Computed values

| crystal | symmetry | case | method | result |
|---|---|---|---|---|
| Ti2S3O | No. 38 | uniaxially strained by +0.8% along [010] | PBEsol | lattice constant a 3.242 Å; lattice constant b 8.312 Å; lattice constant c 7.247 Å; density 3.536 g/cm³; mean distance to the nearest neighbour 2.166 Å; shortest distance from O to its first shell of neighbours 1.926 Å |
| Pb2BiTaO6 | No. 38 | -2.25% equibiaxial strain in (001) | PBEsol | lattice constant a 7.885 Å; lattice constant b 6.184 Å; lattice constant c 6.801 Å; density 9.016 g/cm³; mean distance to the nearest neighbour 2.059 Å; shortest distance from Ta to its first shell of neighbours 1.846 Å |
| Ho6Co2In | No. 71 | - | PBE | lattice constant a 9.368 Å; lattice constant b 9.562 Å; lattice constant c 9.948 Å |
| MgPbZnS3 | No. 44 | at a pressure of 4 GPa | PBE | lattice constant a 3.721 Å; lattice constant b 5.568 Å; lattice constant c 11.38 Å; density 5.535 g/cm³; mean distance to the nearest neighbour 2.551 Å; shortest distance from Mg to its first shell of neighbours 2.518 Å |
| Sr2TiSnO6 | I4/m | at 6 GPa | PBE | lattice constant a 5.580 Å; lattice constant c 8.039 Å; density 5.809 g/cm³; mean distance to the nearest neighbour 2.091 Å; shortest distance from Ti to its first shell of neighbours 1.954 Å; longest distance from Ti to its first shell of neighbours 1.961 Å |
| ordered Hf0.5Zr0.5Cl4 | No. 3 | -1.5% equibiaxial strain in (001) | PBE+D3(BJ) | lattice constant a 6.100 Å; lattice constant b 7.283 Å; lattice constant c 6.336 Å; density 3.433 g/cm³; mean distance to the nearest neighbour 2.383 Å; shortest distance from Cl to its first shell of neighbours 2.310 Å |
| Zr3Nb3SnSb | R3 | - | PBEsol | lattice constant a 7.591 Å; lattice constant c 9.468 Å; density 8.358 g/cm³; mean distance to the nearest neighbour 2.770 Å |
| TeSe3 | No. 65 | - | r²SCAN | lattice constant a 5.667 Å; lattice constant b 8.312 Å; lattice constant c 4.208 Å; density 6.108 g/cm³; mean distance to the nearest neighbour 2.834 Å |